Simulation summary

rVV10 predicts that a 2D slab of MnTa₂F₁₂ (space group No. 2) (number of layers: 1) has an ionization energy of 7.10 eV.
HSE gives the (001) surface of Ca2BiF (space group P21/c) (6.9 Å film) an ionization energy of 3.74 eV.
HISS+SOC gives the (11-20) surface of MgCd₂S₂Te (space group No. 156) (6.4 Å slab) an ionization energy of 6.13 eV.
LDA gives the (100) surface of ordered CdS₀.₅Se₀.₅ (space group No. 59) (7.8 Å slab) an ionization energy of 5.41 eV.
HSE gives the (110) surface of LiTlZnSe₂ (space group No. 12) (11.6 Å slab) an ionization energy of 5.71 eV.
r2SCAN+D3(BJ) gives a 2D slab of ordered Sn₀.₅Ge₀.₅S₀.₅Se₁.₅ (space group No. 11) (number of layers: 1) an ionization energy of 6.17 eV.
rVV10 predicts that a 2D slab of InS (space group No. 166) (number of layers: 1) has an ionization energy of 6.48 eV.
HSE predicts that the (101) surface of Zn2SiO4 (space group I-42m) (12.1 Å film) has an ionization energy of 8.21 eV.
GGA-PBEsol predicts that the (001) surface of TeSe (space group P212121) (16.8 Å film) has an ionization energy of 4.63 eV.
HSE03 predicts that the (11-20) surface of CsLiTeCl₆ (space group No. 149) (6.6 Å slab) has an ionization energy of 7.15 eV.
optPBE-vdW gives the (110) surface of AuAlS₂ (space group No. 13) (9.4 Å slab) an ionization energy of 5.99 eV.
LDA gives the (100) surface of Pb3Sn2Se2Te3 (space group C2/m) (12.7 Å film) an ionization energy of 4.59 eV.
r²SCAN predicts that the (010) surface of SnZnO₂ (space group No. 6) (5.1 Å slab) has an ionization energy of 5.18 eV.
HISS predicts that the (110) surface of AcBr₂I (space group No. 63) (8.9 Å slab) has an ionization energy of 6.96 eV.
HSE predicts that the (11-20) surface of AlB3N4 (space group R3m) (6.7 Å film) has an ionization energy of 6.14 eV.
HSE predicts that the (110) surface of AuO (space group No. 88) (9.6 Å slab) has an ionization energy of 6.66 eV.